amorphous oxide of In and Ga in the atomic ratio 1:1, 36 Ga atoms, defect-free, melt-quenched sample 8; LAK on r2SCAN geometries (remark: such values missed their lab check; a learned potential made the glass); all-site mean magnitude of C_Q (eQV_zz/h) for ⁷¹Ga 17.2 MHz; mean abs(C_Q) of ⁷¹Ga (20 sites, Ga–O CN = 4) 17.2 MHz; mean abs(C_Q) of ⁷¹Ga (16 sites, Ga–O CN = 5) 17.2 MHz
amorphous Ga-Zn oxide (Ga:Zn = 5:1), 60 Ga atoms, defect-free, quenched sample 5; LAK on r2SCAN geometries (remark: such values missed their lab check; a learned potential made the glass); all-site mean magnitude of C_Q (eQV_zz/h) for ⁷¹Ga 16.8 MHz; mean abs(C_Q) of ⁷¹Ga (37 sites, Ga–O CN = 4) 16.8 MHz; mean abs(C_Q) of ⁷¹Ga (22 sites, Ga–O CN = 5) 16.8 MHz
amorphous In-Ga-Zn-O (In:Ga:Zn = 5:1:3), 8 Ga atoms, defect-free, melt-quenched sample 6; r2SCAN with semicore states (remark: such values missed their lab check; a learned potential made the glass); all-site mean magnitude of C_Q (eQV_zz/h) for ⁷¹Ga 19.2 MHz; mean abs(C_Q) of ⁷¹Ga (4 sites, Ga–O CN = 4) 18.8 MHz; mean abs(C_Q) of ⁷¹Ga (3 sites, Ga–O CN = 5) 19.1 MHz
amorphous In-Ga-Zn-O (In:Ga:Zn = 2:3:1), 36 Ga atoms, defect-free, melt-quenched sample 6; r2SCAN with semicore states (remark: such values missed their lab check; a learned potential made the glass); all-site mean magnitude of C_Q (eQV_zz/h) for ⁷¹Ga 18.9 MHz; mean abs(C_Q) of ⁷¹Ga (23 sites, Ga–O CN = 4) 20.2 MHz; mean abs(C_Q) of ⁷¹Ga (13 sites, Ga–O CN = 5) 16.7 MHz
amorphous oxide of In and Ga in the atomic ratio 1:5, 60 Ga atoms, defect-free, melt-quenched sample 5; LAK on r2SCAN geometries (remark: such values missed their lab check; a learned potential made the glass); all-site mean magnitude of C_Q (eQV_zz/h) for ⁷¹Ga 17.6 MHz; mean abs(C_Q) of ⁷¹Ga (34 sites, Ga–O CN = 4) 17.2 MHz; mean abs(C_Q) of ⁷¹Ga (25 sites, Ga–O CN = 5) 17.2 MHz
amorphous In-Ga-Zn-O (In:Ga:Zn = 2:1:3), 12 Ga atoms, defect-free, melt-quenched sample 3; r2SCAN with semicore states (remark: such values missed their lab check; a learned potential made the glass); all-site mean magnitude of C_Q (eQV_zz/h) for ⁷¹Ga 14.5 MHz; mean abs(C_Q) of ⁷¹Ga (9 sites, Ga–O CN = 4) 14.8 MHz; mean abs(C_Q) of ⁷¹Ga (3 sites, Ga–O CN = 5) 13.7 MHz
amorphous Ga2O3, defect-free; LAK on r2SCAN geometries (remark: such values missed their lab check; a learned potential made the glass); average magnitude of the ⁷¹Ga quadrupole coupling constant C_Q, maximum of 8 quenched samples 17.4 MHz; 1σ scatter of the mean quadrupole coupling constant magnitude C_Q of ⁷¹Ga over 8 quenched samples 0.5 MHz